First-principles data

Task: estimate the PET-OMAD-S (machine-learned potential) result for Sr4AlGa5 (space group Amm2) (remark: doubtful: the cell and its end members may not have kept one structure).
Answer: mixing energy relative to Sr2Ga3 and Sr2Al3 in the Cmcm structure -4.426 meV/atom